First-principles data

crystal	space group	method	result
KCoCdH6	P312	r²SCAN shifted to the HSE06 gap	refractive index perpendicular to the c axis at 589 nm 1.94; refractive index at 589 nm for light polarized along c 1.76
C<sub>8</sub>H<sub>8</sub>O<sub>3</sub>S	P2<sub>1</sub>/c, No. 14	r²SCAN+rVV10 shifted to the HSE06 gap	direct absorption onset at α = 1 μm⁻¹ 4.17 eV; calculated absorption edge offset above E<sub>g</sub> 0.05 eV; direct absorption onset at α = 10 μm⁻¹ 4.51 eV; α at 589 nm (direct transitions only) 0.00 per μm; theoretical maximum power conversion efficiency of a 0.5 μm thick solar cell from direct absorption 0.0 %
Y<sub>2</sub>NiGeO<sub>6</sub>	P2<sub>1</sub>/c, No. 14	r²SCAN+U	closest Ge–O contact distance 1.89 angstrom; closest Ni–O contact distance 2.05 angstrom; closest Y–O contact distance 2.24 angstrom
Ba<sub>8</sub>RhIn<sub>2</sub>	C2/m, No. 12	r²SCAN	net spin moment 0.21 Bohr magnetons per atom